formula; symmetry; case; theory; remark; substitution energy [eV]
ScFe6Sn6; P6/mmm; Zn substituting for Sn (site 3 of 3), 1 in 18; r²SCAN; doubtful; 0.36
Sn₂GeSi₁₁; Cm; Ga_Sn center (site 1 of 2), 1 of 6 replaced; MACE-MPA-0 (machine-learned potential); -; -0.35